First-principles data

ZrSnS4 (space group #12), two-dimensional structure, 2 layers by HSE06+D3(BJ) => electron affinity (EA) 5.18 eV
Pt3Sn2 (space group #63), H_i[0] center, 30-atom cell by r²SCAN => largest host-atom relaxation distance 0.207 Å
Ca2PtAs2(001) surface (space group #12), 9.6 Å film by GGA-PBEsol => D(E) averaged from about 0.2 eV below to about 0.2 eV above EF 0.581 states/eV per atom
BaCo2N2(101) surface (space group #140), 7.5 Å film by GGA-PBEsol => D(E) averaged from about 0.2 eV below to about 0.2 eV above EF 0.495 states/eV per atom
BaPd2InAl(100) surface (space group #129), 6.8 Å film by r²SCAN => surface energy per unit area 0.79 J/m^2
Nb3Ru4Al(110) surface (space group #123), 10.8 Å film by BEEF-vdW => D(E) averaged from about 0.2 eV below to about 0.2 eV above EF 0.762 states/eV per atom
zircon-type hafnium(IV) silicate, Au_Si center, 1 in 6 by HSE => cell length a 6.568 Å, c-axis lattice parameter 6.102 Å, average distance from the dopant site to its 4 nearest neighbors 1.906 Å, relative change in mean atomic volume 2.853 %
RuRhPt6 (space group #123), Pt_Ru[0] center, 32-atom cell, from the pure elements by r²SCAN+SOC (remark: doubtful: it includes the strain energy of another functional's geometry) => defect formation energy -0.16 eV
rubidium(I) oxide (Rb2O) (space group #166), (11-20) surface, 6.3 Å film by HSE (remark: doubtful: the cells may differ in a second way, such as a distortion that only some of them made, so their differences needn't come from the stated change) => computed bandgap energy 1.16 eV
Ba6GaSb2 (space group #157) by OFR2 => D(E) averaged from about 0.4 eV below to about 0.4 eV above EF 1.015 states/eV per atom
Hf6CN5(100) surface (space group #12), 20.3 Å film by r²SCAN (remark: doubtful: it includes the strain energy of another functional's geometry) => surface energy per unit area 1.50 J/m^2
TiNb (space group P4/mmm), (110) surface, 7.2 Å film by HSE12 => E_vac − EF 4.92 eV
delta-AuSn (space group P63/mmc), Ti substituting for Sn, 12.5% Ti by r²SCAN => D(E) averaged from about 0.4 eV below to about 0.4 eV above EF 0.490 states/eV per atom
Ba3Zn2NiO6 (space group C2) by PBEsol+DMFT => max. long-lived d moment (PM state) 1.879 μB, maximum short-time (τ = 0) d-shell moment 1.915 μB
MgY2AlN (space group #123), O_N center, 1 in 8 by GGA-PBEsol => D(E) averaged from about 0.4 eV below to about 0.4 eV above EF 0.268 states/eV per atom
Co2Cu2Al3 (space group #8), Al_Co[0] center (13-fold site), 35-atom cell by r²SCAN (remark: doubtful) => net μ_spin per cell 10.33 μB
CuZnTe2 (space group P3m1), (11-20) surface, 4.1 Å film by r²SCAN+rVV10 => D(E) averaged from about 0.2 eV below to about 0.2 eV above EF 0.474 states/eV per atom
MnZn2WO6 (space group #146) by vdW-DF (remark: not the ground state) => maximum spin magnetic moment on a single atom 4.411 μB
Rh3Ge2 (space group #164), Sn_Ge center, 1 in 12 by optB86b-vdW (remark: doubtful) => D(E) averaged from about 0.4 eV below to about 0.4 eV above EF 0.324 states/eV per atom
In2GaTe3(100) surface (space group #139), 8.6 Å film by r²SCAN => E_vac − EF 4.70 eV
ScAlO3 (space group P21/m) by rigid-ion Morse (force field) => frequency of the lowest Γ-point optical mode (negative values denote imaginary frequencies) 130.0 cm-1
Zn2SnSiAs4 (space group #121) by GGA-PBEsol => volume 23.0 Å3/atom
ordered HfS1.5Te0.5 (space group #12), two-dimensional structure, 2 layers by HISS+SOC (remark: doubtful: this k-mesh is coarse for a metal) => electron affinity (EA) 4.82 eV
Zn2ZrGe2 (space group Cmcm), (001) surface, 5.7 Å film by HISS => computed bandgap energy 0.00 eV